AlAu (space group P6/mmm, hexagonal) | DFT-LDA | density of electronic states g(E) within roughly 0.2 eV on either side of the Fermi level: 0.368 states/eV per atom
CdMgBaGe₂ (space group F222, orthorhombic) | HISS | density of electronic states g(E) within roughly 0.4 eV on either side of the Fermi level: 0.205 states/eV per atom | enthalpy of mixing ΔH_mix from the I4/mmm end members BaMg₂Ge₂ and BaCd₂Ge₂: -13.17 meV atom⁻¹
Sn₂ZrHfSe₈ (space group P1̄, triclinic) | vdW-DF-cx | density of electronic states g(E) within roughly 0.4 eV on either side of the Fermi level: 0.299 states/eV per atom
ZnMn₃S₂Te₂ (space group R3m, rhombohedral), same cell size and shape as Cd₃ZnS₂Te₂ | DFT-LDA | net magnetization: 1.87 μB per atom